DFT results

| Formula | Method | Remark | Result |
|---|---|---|---|
| dissociation of adsorbed CH3C(O)CC(CH3)O into adsorbed CH3CCC(CH3)O and O on Mo(110) | r2SCAN+rVV10//rev-vdW-DF2 | the same calculation in rev-vdW-DF2 missed its lab check | barrier height from the adsorbed reactant to the transition state 0.22 eV |
| surface reaction SiO(ads) → O(ads) + Si(ads) on Ru(10-11) | optB88-vdW//rev-vdW-DF2 | the same calculation in rev-vdW-DF2 missed its lab check | barrier height from the adsorbed reactant to the transition state 0.47 eV; apparent activation energy relative to the gas-phase reactant -2.88 eV |